monoclinic HfO2 in P21/c, Co on Hf's site, charge -2, spin 3/2, about C1 symmetry, nucleus: O with 2 Hf at 1.98 to 2.00 Å and 1 Co at 2.16 Å, 2.16 Å from the atom with the most spin | HSE06 | ¹⁷O principal hyperfine coupling constant (smallest in magnitude): -7.07 MHz | intermediate-magnitude principal value of the ¹⁷O hyperfine tensor: -7.85 MHz | principal component of A(¹⁷O) with the largest absolute value: -15.4 MHz | core spin-polarisation contribution to A_iso(¹⁷O): 1.69 MHz
alpha-aluminum(III) oxide in R-3c, Cu interstitial, charge 0, spin 1/2, about C1 symmetry, nucleus: O with 4 Al at 1.80 to 2.21 Å and 1 Cu at 2.22 Å, 2.21 Å from the atom with the most spin | HSE06 (remark: this charge is never the stable one) | ¹⁷O principal hyperfine coupling constant (smallest in magnitude): -163 MHz | intermediate-magnitude principal value of the ¹⁷O hyperfine tensor: -163 MHz | principal component of A(¹⁷O) with the largest absolute value: -209 MHz | core spin-polarisation contribution to A_iso(¹⁷O): 9.83 MHz
ordered Hf0.5Zr0.5O2 in Pc, C replacing O, polar orthorhombic phase, Hf and Zr in alternate (001) planes, charge -1, spin 1/2, on the O site with 2 Hf and 2 Zr at a mean 2.19 Å, about C1 symmetry, nucleus: O with 2 Hf at 2.08 to 2.11 Å and 1 Zr at 2.14 Å, 4.27 Å from the atom with the most spin | HSE06 (remark: this charge is never the stable one) | ¹⁷O principal hyperfine coupling constant (smallest in magnitude): -7.11 MHz | intermediate-magnitude principal value of the ¹⁷O hyperfine tensor: -7.16 MHz | principal component of A(¹⁷O) with the largest absolute value: -15.2 MHz | core spin-polarisation contribution to A_iso(¹⁷O): 2.12 MHz
β-Ga2O3 in C2/m, F on O's site next to a vacancy of Ga, charge +1, spin 3/2, on the Ga site with 4 O at a mean 1.84 Å and the O site with 3 Ga at a mean 1.91 Å, about Cs symmetry, nucleus: O with 3 Ga at 2.01 to 2.06 Å, 3.03 Å from the atom with the most spin | HSE06 (remark: the ground state is unsure) | ¹⁷O principal hyperfine coupling constant (smallest in magnitude): 26.5 MHz | intermediate-magnitude principal value of the ¹⁷O hyperfine tensor: 26.6 MHz | principal component of A(¹⁷O) with the largest absolute value: -103 MHz | core spin-polarisation contribution to A_iso(¹⁷O): 37.0 MHz
alpha-quartz silicon(IV) oxide, pair made of C replacing Si and C replacing O, charge -1, spin 1/2, about C1 symmetry, nucleus: O with 2 Si at 1.58 to 1.65 Å, 2.66 Å from the atom with the most spin | HSE06 (remark: this charge is never the stable one) | ¹⁷O principal hyperfine coupling constant (smallest in magnitude): -8.37 MHz | intermediate-magnitude principal value of the ¹⁷O hyperfine tensor: -8.42 MHz | principal component of A(¹⁷O) with the largest absolute value: -16.3 MHz | core spin-polarisation contribution to A_iso(¹⁷O): 1.61 MHz
InGaZnO4 (indium gallium zinc oxide) in P2/m, pair made of Zn on the Ga site and Zn on the Ga site, Ga and Zn ordered in rows, charge +1, spin 3/2, about Cs symmetry, nucleus: O with 1 Ga at 1.92 Å and 2 Zn at 2.04 to 2.07 Å, 3.48 Å from the atom with the most spin, mean of 2 alike | HSE06 | ¹⁷O principal hyperfine coupling constant (smallest in magnitude): 20.8 MHz | intermediate-magnitude principal value of the ¹⁷O hyperfine tensor: 21.0 MHz | principal component of A(¹⁷O) with the largest absolute value: -93.3 MHz | core spin-polarisation contribution to A_iso(¹⁷O): 32.9 MHz